DFT results

We ran r2SCAN on the (100) surface of Sc4Co7Ge6 (space group Im-3m) (ending in half a plane of Sc4Co2 over Ge) and found that its on-site magnetic moment μ of the outermost Co atoms is 1.68 Bohr magnetons.

We ran r2SCAN with HSE06 band edges on a nitrogen-for-tellurium substitution (N(Te)) in Ir1 Sb1 Te1 (space group P2_13) (remark: further charges may be stable) and found that its zero-phonon energy for electron capture at a centre of charge 0 is 0.67 eV, its structural relaxation energy after a defect of charge 0 captures an electron is 0.52 eV, its mean phonon energy ħω for electron capture at q = 0 is 23 meV, its lower bound on the Huang–Rhys factor S for electron capture in charge state 0 is 22.2 and its classical NMP barrier (e⁻ capture, initial charge state 0) is 0.01 eV.

We ran r2SCAN on Ag2 Fe1 S4 Si1(011) surface (space group Pc) (outermost layer a half layer of Ag, subsurface S, from the bulk band edges) and found that its IP is 5.49 eV.

When Cs1 S4 Si1 Tb1(011) surface (space group P2_12_12_1) (outermost layer S (out of 3 S), subsurface a half layer of Tb, S, Si, 2 S (out of 3 S) and Cs, from the bulk band edges) is calculated with r2SCAN+rVV10 (remark: 4f levels left out), the E_vac − E_CBM is 2.81 eV.

When Th3P4-type La3Se4(110) surface (outermost layer a half layer of Se, subsurface La) is calculated with r2SCAN+rVV10, the directionally averaged tensile surface stress is 1.0 N/m.

When Ag1 Al3 As2 Se2(001) surface (space group P-4m2) (outermost layer a half layer of Ag, subsurface Se) is calculated with r2SCAN, the shift of the outer Ag atoms toward the vacuum, relative to the slab midplane is -1.22 angstrom.

When C26H20N4O18Tb2(001) surface (space group P-1) (outermost layer O (out of HO), subsurface HN (out of H2N), H (out of H2N), C, C, H (out of HO) and C, from the bulk band edges) is calculated with r2SCAN+rVV10 (remark: 4f levels left out), the IP is 7.02 eV.

We ran HSE06 on the (111) surface of Ba3Ga2N4 (space group Pnna) (ending in Ba over Ga and N, from the bulk band edges) and found that its E_vac − E_CBM is -0.15 eV.

When the magnesium vacancy (V(Mg)) in Ba1 Mg3 N4 Ti1 (space group Cm) (Wyckoff position 2a at (0.37, 0, 0.19), chemical potentials most favourable to the defect) is calculated with r2SCAN with HSE06 band edges (remark: further charges may be stable), the defect formation energy at the valence band maximum (q = -2) is 6.77 eV.

When the carbon vacancy (V(C)) in C12H12CdCl2N2O2 (space group P-1) (Wyckoff position 2i (0.41, 0.83, 0.52), chemical potentials set by the decomposition products) is calculated with r2SCAN+rVV10 with HSE06 band edges, the defect formation energy E^f for a mid-gap Fermi level is 0.90 eV.

When Ba1 S3 Sn1(001) surface (space group Pnma) (outermost layer a half layer of S, subsurface Sn, S, Ba, S, S, Ba, S, Sn and 2 S, from the bulk band edges) is calculated with r2SCAN+rVV10, the E_vac − E_CBM is 5.13 eV.

When O vacancy in scheelite-type BaWO4 (space group I41/a) (in the growth that favours it most) is calculated with r2SCAN with HSE06 band edges (remark: further charges may be stable), the defect formation energy E^f for a mid-gap Fermi level is 1.29 eV.

We ran r2SCAN on Cu1 P1 Se1(100) surface (space group Pnma) (outermost layer Se, subsurface Cu) and found that its shift of the outer Se atoms toward the vacuum, relative to the slab midplane is 0.10 angstrom.

When N on S's site in Ba4SeS3 (space group Cmmm) (site 2d at 0 0 0.5) is calculated with r2SCAN+rVV10 with HSE06 band edges, the E(0/-) - E_VBM is 1.90 eV and the E_CBM - E(0/-) is 1.09 eV.

We ran r2SCAN on a dilute Mo solute in Ca2W2N5 (space group C2/m) (remark: it replaces W; with a chemical potential of -0.99 eV for the replaced atom) and found that its enthalpy of dissolution of the solute from its elemental form is -0.87 eV.

When the (101) surface of Hf2Pt2InSb (space group I-42d) (ending in HfSb over Pt, from the bulk band edges) is calculated with r2SCAN, the IP is 4.30 eV.

When a neutral Ca vacancy in Ca2LaZn4Si4 (space group Immm) (Ca-rich) is calculated with r2SCAN, the formation energy of the unrelaxed defect is 3.06 eV.

When a copper-for-titanium substitution (Cu(Ti)) in rutile (titanium dioxide) (defect formation energy minimized over growth conditions) is calculated with r2SCAN with HSE06 band edges (remark: further charges may be stable), the defect formation energy E^f for a mid-gap Fermi level is 1.07 eV.

When trigonal cesium bismuth bromide(0001) surface (outermost layer CsBr3, subsurface Bi, from the bulk band edges) is calculated with HSE06, the IP is 6.50 eV.

When the aluminum vacancy (V(Al)) in tetragonal aluminum sulfide (Wyck. 8e, frac. coords 0 0.25 0.2, defect's lowest-energy growth limit) is calculated with r2SCAN with HSE06 band edges (remark: further charges may be stable), the defect formation energy at the valence band maximum (q = +3) is 1.14 eV, the defect formation energy at the valence band maximum (q = +1) is 1.54 eV, the defect formation energy at the valence band maximum (q = 0) is 2.85 eV, the defect formation energy at the valence band maximum (q = -2) is 3.92 eV and the defect formation energy at the valence band maximum (q = -3) is 4.99 eV.

We ran r2SCAN on the (210) surface of antiperovskite Ca3BiN (space group Pm-3m) (ending in CaBi over Ca2N and, on the other side, ending in Ca2N over CaBi) and found that its average surface energy is 1.14 J/m² and its mean tensile surface stress τ (in-plane average) is 0.3 N/m.

We ran r2SCAN+U on olivine iron phosphate(101) surface (outermost layer 2 O, subsurface O) and found that its surface energy γ is 0.69 J/m².

We ran r2SCAN on Ag2 Mg1 S4 Si1(112) surface (space group I-4) (outermost layer S, subsurface 2 S, from the bulk band edges) and found that its IP is 6.50 eV.

When Cu2 Mg1 Sn1 Te4(110) surface (space group I-42m) (outermost layer MgSnTe2, subsurface Cu2Te2, from the bulk band edges) is calculated with HSE06, the IP is 5.39 eV.

We ran DD-RSH-CAM on a promethium-for-lithium substitution (Pm(Li)) in Br3 Li6 N1 (space group Ibca) (crystallographic site 16f, atomic coordinates (0.18, 0.14, 0.69)) (remark: 4f levels left out) and found that its E(2+/+) - E_VBM is 3.12 eV, its E_CBM - E(2+/+) is 1.83 eV, its E(+/0) - E_VBM is 3.92 eV, its E_CBM - E(+/0) is 1.03 eV, its E(0/-) - E_VBM is 4.39 eV and its E_CBM - E(0/-) is 0.55 eV.

When zinc-blende magnesium sulfide(100) surface (outermost layer a half layer of Mg, subsurface S, from the bulk band edges) is calculated with r2SCAN, the IP is 5.76 eV.

When Ba2 F2 O9 Ti4 (space group C2/m) is calculated with r2SCAN with HSE06 band edges (remark: only lower bounds), the p-type limit of EF − EV is 2.02 eV and the depth of the n-type pinning level below EC is -0.35 eV.

When La6 Mg23 Sb1(110) surface (space group Fm-3m) (outermost layer a half layer of Mg, subsurface La2Mg11Sb) is calculated with r2SCAN, the work function is 3.63 eV.

We ran r2SCAN on Ni1 S8 Ti4(100) surface (space group C2/m) (outermost layer a half layer of S, subsurface a half layer of Ti, a half layer of Ti, a half layer of S and S) and found that its shift of the outer S atoms toward the vacuum, relative to the slab midplane is -0.01 angstrom.

When a niobium-for-tungsten substitution (Nb(W)) in Mo1 S2 Se2 W1 (space group P-6m2) (defect formation energy minimized over growth conditions) is calculated with r2SCAN+rVV10 with HSE06 band edges, the defect formation energy E^f for a mid-gap Fermi level is -0.50 eV.

When the neutral iridium vacancy (V(Ir)) in Al9 Ca2 Ir3 (space group Cmcm) (under Ir-rich growth conditions, 4a site at x = 0, y = 0, z = 0) is calculated with r2SCAN, the formation energy of the unrelaxed defect is 4.40 eV and the total magnetic moment change ΔM is 0.0 Bohr magnetons.

When Ca3 F1 N3 Si1(010) surface (space group C2/c) (outermost layer 2 Ca, subsurface 2 N, from the bulk band edges) is calculated with r2SCAN, the IP is 2.51 eV.